Simulation summary

Formula; Space group; Case; Functional; Computed band gap [eV]
Fe2Pd2Ni3; C2/m; -; PBEsol; 0.00
LiAgScAlSe4; Aem2; -; AK13; 1.59
Cs2InBr5; P4/mmm; on the lattice of Cs2InCl5; r2SCAN; 2.08
SrCa5Se6; C2/m; -; MGGAC; 3.05
Pb3CdTe4; R-3m; -; PBE0; 1.28
MgZn5S4Se2; P3m1; at 2 GPa; DD-r²SCANH; 3.30
Mg2Cu3SbO6; R-3c; -2.4% biaxial strain in the (10-10) plane; AM05; 1.35
Ca2Pt2Hg; Immm; on the lattice of Ca2Pt2Zn; r²SCAN+SOC; 0.00
TaCoNiGa; P4_2/mmc; -; HSE12s; 0.00
ScPbIO6; P312; -; HSE06; 3.33
PtC2O4; P2_1/c; -; r2SCAN; 1.71
Cd5MgTe5S; Cm; on the lattice of Ca5MgTe5S; PBEsol; 0.18